First-principles data

Q: What does transition-state theory on optB88-vdW//r2SCAN+rVV10 (no better than guessing on published processes) give for the initial uptake of tetrakis(dimethylamido)hafnium after the inhibitor bis(dimethylamino)dimethylsilane (100 Pa; a layer with a one-molecule gap in each cell wherever it stays) on bare W(110) as against amorphous Al₂O₃ with 7.2 × 10¹⁴ OH/cm² (precursor pressure of 10 Pa) (remark: r2SCAN+rVV10 missed its lab check on sticking probabilities; first steps on ideal surfaces, not a film's selectivity; one patch of a glass that a learned potential made; the slab has a lower form; this approach missed its lab check on selectivity; uptake on W(110) may be too high)?
A: The log10 of the ratio of the uptake rate on W(110) to that on Al₂O₃ at 150 °C is 0.0.